formula, symmetry, case, theory, remark, result
a 6-atom Ni cluster on β-Si3N4(10-10) with 4.5 NH2 and 4.5 NH per nm², -, "lowest form found, unreacted with the surface", PBEsol, the same calculation in r2SCAN+rVV10 missed its lab check; an atom lies within the surface, "E_f/atom, referenced to the bulk metal 1.88 eV; average binding energy per atom of the supported cluster, free-atom reference (positive = bound) 3.58 eV; E_frag (3 + 3 atoms, fragments adsorbed) 1.53 eV"
"Mo3Si(110) surface reaction CH3C(CH2)(CH3)N* → CH3C(CH2)CH3* + N* (Si-terminated slab, 14.8 at./nm² of preadsorbed Si)", -, in-plane cell area 1.35 nm², harmonic transition-state theory on r2SCAN+rVV10//rev-vdW-DF2, "the same calculation in rev-vdW-DF2 missed its lab check on clean surfaces' barriers; the surface itself rearranges; an adsorbed state may be short-lived; the layer has a lower arrangement that the search missed; the layer rearranges into a lower form than its reference; the barrier may be too low, as DFT didn't follow the whole path", log10 kf(200 °C) in s⁻¹ 6.7; log10 kf(300 °C) in s⁻¹ 8.1; log10 kf(400 °C) in s⁻¹ 9.1
formation of AlI2* and I* from AlI3* on the Al/Co-terminated CoAl(110) slab with CH2CHCH2 preadsorbed at a surface density of 3.3 nm⁻², -, in-plane cell area 0.91 nm², rev-vdW-DF2, "the barrier may be too high, as the path starts above the reactants' lowest state; the saddle has no imaginary mode on a rigid slab", Al-I bond length in the transition state (breaking bond) 3.71 Å; net Bader charge of the adsorbate at the transition state 0.26 e; ZPE correction to the forward barrier 0.01 eV
gas-phase addition of H2O to W((CH3)3CN)2(N(CH3)2)2 giving W((CH3)3CNH)((CH3)3CN)(N(CH3)2)2(OH), -, -, ωB97X-D3(BJ), -, "Hirshfeld charge of W in the first reactant 0.65 e; bond distance d(H–O) (reactant 2, reacting bond) 0.96 Å; H–O Mayer bond order in the second reactant (reacting bond) 1.00"
bare W(110), -, "surface W atom (bonded to 10 W, and to Cl of the adsorbate; level with the adsorbate-free surface's top heavy atom; one of 2 alike) beside the adsorbed product of the step TiCl4 → TiCl3* + Cl*, coverage 0.88 per nm²", r2SCAN ΔSCF on r2SCAN+rVV10 geometries, "its lab check passed, but had no case like this; the product may have lower forms", W 4f7/2 core-level binding energy relative to EF (calibrated against one experimental peak) 31.23 eV; ΔBE(W 4f7/2) vs. the substrate peak -0.16 eV; W 4f7/2 initial-state shift vs. the substrate line 0.03 eV; final-state relaxation term in BE(W 4f7/2) − BE(substrate W 4f7/2) -0.19 eV
atomic helium (one atom) on free-standing pristine ML 1H-MoTe2, -, sitting at its minimum in the opening, rev-vdW-DF2 on r2SCAN+rVV10 geometries, -, "total m_spin 0.00 μ_B; largest antiparallel local magnetic moment (magnitude, within the PAW sphere) 0.66 μ_B; largest per-atom magnetic moment, absolute size within its PAW sphere 0.66 μ_B"
the gas-phase abstraction MoO2(acac)2 + OH → MoO2(CH3C(O)CHC(CH2)O)(acac) + H2O, -, acac: acetylacetonate, PW6B95-D3(BJ)//ωB97X-D3(BJ), the same calculation in ωB97M-V missed its lab check on activation energies, H(TS) − H(separated reactants) at 298 K on the doublet (S = 1/2) surface -19.7 kJ/mol
α-quartz GeO2, "P3121, #152", "Y–Si complex (Y_Ge–Si_Ge), charge 0, spin 1/2, about C1 symmetry, nucleus: O with 1 Ge at 1.80 Å and 1 Y at 2.48 Å, with the most spin", PBEsol on HSE06 geometries, "a lower, rearranged state exists", "¹⁷O isotropic hyperfine coupling constant -21.5 MHz; axial component of the ¹⁷O hyperfine tensor, (A∥ − A_iso)/2 -103 MHz; quadrupolar coupling constant χ of oxygen-17 -9.67 MHz; atomic spin population (Voronoi partitioning) 0.716 electrons"
C on Si's site near the interface of nitrided SiO2 on the polar faces of 4H-SiC, -, "1.1 Å into the 4H-SiC from interface 2, the C face, (000-1), of 4H-SiC against nitrided SiO2, at a site bonded to 2 C + 2 N", HSE06, one site in one model; one charge is only metastable; this method missed its lab check; includes rebonding, "E_opt(-3 → -2) above EV of 4H-SiC 2.97 eV; relaxation energy after the vertical transition from charge -3 to -2 1.16 eV; total mass-weighted displacement, -2/-3 4.7 amu^½ Å"
aqueous-phase oxidation of the Si-Si bond of SiH(OSiH3)2-SiH3 (Si native-oxide cluster model) by H2O2 + HF, -, "+3 explicit H2O, [preassociated etchant] = 1 M, one-step oxidation", ωB97M-V/C-PCM//B3LYP-D4, this method missed its lab check, "free energy of the pre-reaction complex with respect to the isolated reactants at 25 °C 39.0 kJ/mol; GTS − G_reactants (separated reactants) for making 2 Si-O bonds, breaking Si-Si and O-O and transferring 4 H, at 25 °C 122.7 kJ/mol; relative Gibbs energy of the post-reaction complex (25 °C, separated reactants as zero) -524.7 kJ/mol"
aqueous Ga–P oxidation reaction between Br2 and the Ga(OH)2(H2O)–PH2 molecular cluster model of GaP, -, "3 additional explicit water molecules, 1 M etchant, stepwise oxidation", ωB97M-V/SMD//B3LYP-D4, this method missed its lab check; includes the metal's uptake of water; the metal may hold too few waters, electronic energy of the intermediate relative to the separated reactants (with the bond whole and no new group other than water on the metal after the oxidant has split) -246.6 kJ/mol
"Si(100)-(2×1) slab fully F-capped at the dimers, one F per dimer atom", -, "etch step F(g) → F (on the site's own Si), with the surface's Ge-Si (the named bond) parted (the first reaction of F• near the Si-Ge back bond of (*Ge)2(*SiF)SiF; Ge in place of two of the site's Si neighbours), surface area of 1.18 nm² per cell", r2SCAN+rVV10, this method missed its lab check on barriers; a barrierless path may exist; a lower path may exist; another bond may react more easily; semilocal DFT tends to lower or remove radicals' barriers; the etchant has already bound at the start; the path was followed in a higher electronic state; the saddle may be that of another motion, "activation energy referenced to the starting configuration of the path 0.17 eV; relative energy of the transition state, with the separated reactants as zero -2.52 eV"